Simulation summary

Sr<sub>3</sub>Sb<sub>2</sub>Te<sub>2</sub>S<sub>4</sub> [R-3m]
functional: HSE06 hybrid DFT
calculated least direct gap: 1.27 eV

Sc<sub>2</sub>Al<sub>2</sub>CO<sub>4</sub> [R3m]
functional: r²SCAN+rVV10
formation energy: -2.88 eV/atom

dipotassium tetrafluorozincate [I-42m]
functional: r²SCAN+U
density: 2.20 g/cm³

Gd2PdO4 [I4/mmm]
functional: r2SCAN meta-GGA
magnetic moment: 0.00 μB/atom